First-principles data

Within RPBE//rev-vdW-DF2, the reaction Al(acac)(CH3)* → Al(acac)* + CH3* on Cu(111) (acac: acetylacetonate) is found to have a reaction barrier measured from the adsorbed reactant of 1.05 eV.
Within r2SCAN meta-GGA, the L10 TiAl(101) / 7 atomic planes of Ta-terminated rock-salt TaN(111) / L10 TiAl(101) junction (layers named in order from the bottom, domain matching 8:13:8 in surface cells, strain within 1.2%, close-packed rows offset in azimuth by 14° then 14° relative to the preceding layer, two leads crystallographically aligned) (remark: an idealized interface; a lower electronic state may exist) is found to have an out-of-plane separation Δz between the adjoining surfaces of TaN and the lower TiAl of 2.38 Å, a d_min(Al-N) between the bottom TiAl and the TaN of 3.63 Å, a d_min(Al-Ta) between the bottom TiAl and the TaN of 2.62 Å, a d_min(Ti-N) between the bottom TiAl and the TaN of 3.62 Å and a d_min(Ti-Ta) between the bottom TiAl and the TaN of 2.65 Å.
Within RPBE, interstitial O at the Σ9 (221)[1-10] symmetric tilt grain boundary in CsCl-type RuAl (one solute atom per 0.80 nm²) (remark: not checked against measurements) is found to have a Δ(2γ_int) per solute atom in the Rice-Wang model, solute in the as-cleaved position (negative = embrittling) of -0.76 eV.
A free-standing (110) slab, 1.06 nm thick, of cubic AlIr in Pm-3m (5 ML, T = 300 K, I ∥ [001]) was studied in RPBE on rescaled r²SCAN geometries (remark: not checked against measurements), where its Sharvin conductance per width GSh/W at a Fermi-level offset of -0.2 eV equals 11.6 G₀/nm, its Sharvin conductance per width GSh/W at a Fermi-level offset of -0.1 eV equals 11.2 G₀/nm, its Sharvin conductance per width GSh/W at a Fermi-level offset of +0.1 eV equals 9.77 G₀/nm and its Sharvin conductance per width GSh/W at a Fermi-level offset of +0.2 eV equals 9.06 G₀/nm.
An interstitial Cu atom (Cu_i) in alpha-quartz O2Si in P3_221 (charge +2, spin 1/2, about C1 symmetry, nucleus: Si with 4 O at 1.57 to 1.69 Å, 2.76 Å from the atom with the most spin, the higher in isotropic coupling's size of 2 such) was studied in DD-PBE0 on HSE06 geometries, where its integrated spin magnetization in the atom's Voronoi volume equals 0.000 electrons.
InGaZnO4 (space group R3m) doped with 3.1×10²¹ cm⁻³ Sr on 25% of the Zn sites (crystalline, separate Ga and Zn layers, periodic dopants (q = 0), undoped r2SCAN cell, w/o SOC) was studied in LAK on r²SCAN geometries (remark: the same calculation in HSE06 missed its lab check), where its theoretical ΔEg on doping (host-like band edges) equals 0.441 eV.
An O atom (bonded to 2 Si at 1.62 Å with an angle of 158°; 5.6 Å into the amorphous SiO2 from the interface) in a stack of SiO2/Si(001) stack compressed biaxially by 1.5% was studied in r²SCAN ΔSCF on HSE06 geometries (remark: atoms' shifts narrowly missed their lab check; one small model of the interface), where its O 1s core-level shift with respect to the mean binding energy in the a-SiO2 interior equals 0.02 eV.
Within r²SCAN on r²SCAN+rVV10 geometries, an F atom (bonded to C; accepting an H bond from O; one of 2 alike) of intact adsorbed CF2 on hydroxylated α-Al2O3(0001) (15.3 bridging OH/nm²) (adsorbate coverage of 0.73 per nm²) is found to have an initial-state Bader charge of F (no core hole) of -0.71 e, a Bader atomic charge q(F) in the core-hole final state, hole charge counted of 0.03 e and a screening electrons gained by the adsorbate with the core hole (Bader count, which overstates charge transfer) of 0.24.
Within r2SCAN meta-GGA, an O atom (bonded to 1 In, 1 Ga and 2 Zn; to 1 In, 1 Ga and 1 Zn without the defect; 2.80 Å from the defect) at interstitial H (charge -1; as a hydroxyl; nearest metals Ga at 2.4 Å, Ga at 2.6 Å, Zn at 2.9 Å, In at 2.9 Å and Zn at 3.0 Å) in InGaZnO4 in the amorphous phase (remark: such values missed their lab check; a learned potential made the glass; it may ionize in a larger cell; metals trap two of the electrons, and in HSE06 such forms are almost never as stable as charge +1; includes a lasting rearrangement of the glass) is found to have an oxygen-17 quadrupolar coupling C_Q of 2.59 MHz and an electric field gradient asymmetry parameter of 0.51.
Within r2SCAN meta-GGA, Y-doped, O-deficient tetragonal Hf0.5Zr0.5O2 (P42/nmc) with Y on 6.25% of cation sites and compensating vacancies on 1.56% of O sites (epitaxially strained to the (001) plane of the polar phase at +2% biaxial strain, in its own lowest-energy orientation, single Hf15Zr15Y2O63 SQS) (remark: not checked against measurements; the tetragonal cell is distorted, and is tetragonal only on average) is found to have a pseudocubic lattice parameter, shortest axis of 5.168 Å, a pseudocubic lattice parameter bpc, with apc ≤ bpc ≤ cpc of 5.170 Å and a longest pseudocubic lattice constant of 5.384 Å.
A Cu substitutional on Hf (CuHf) in m-HfO2 (charge 0, spin 1/2, about C1 symmetry, nucleus: O with 2 Hf at 2.06 to 2.09 Å and 1 O at 2.35 Å, with the most spin) was studied in r²SCAN on HSE06 geometries (remark: a lower, rearranged state exists), where its ¹⁷O quadrupole coupling constant equals -11.9 MHz and its integrated spin magnetization in the atom's Voronoi volume equals 0.716 electrons.
Within r²SCAN+rVV10, AlEt3 adsorbed on bare InP(110) (molecular adsorption, coverage 0.68 nm⁻²) is found to have a surface preparation energy (distortion to the adsorption geometry) of 0.22 eV, an adsorbate deformation energy of 0.60 eV, an interaction energy between the distorted adsorbate and distorted surface of -2.56 eV and an Ec^nl contribution to E_ads of -0.50 eV.